rhombohedral RhTe₆Br₃ (R3̄c, No. 167), Se substituting for Te (SeTe), doped with 4.17% selenium by rev-vdW-DF2 -> theoretical largest E_g near the Fermi energy 0.947 eV, theoretical ε(lowest unoccupied) − ε(highest occupied) 0.947 eV
Cr4BC (Fdd2) by DFT-PBEsol -> volume per atom 8.9 Å³ per atom
tetragonal ordered CoGa₀.₈Al₀.₂(1 0 1) surface (P4/mmm, No. 123), t_film = 5.6 Å by hybrid DFT (HSE06) (remark: doubtful) -> electron work function 3.97 eV
orthorhombic TaW₂Mo (Immm, No. 71), neutral vacancy on the Ta sublattice (VTa), calculated in a cell of 36 atoms by hybrid DFT (HSE06) -> electronic DOS in a window of about ±0.4 eV centered on the Fermi energy 0.432 states/eV per atom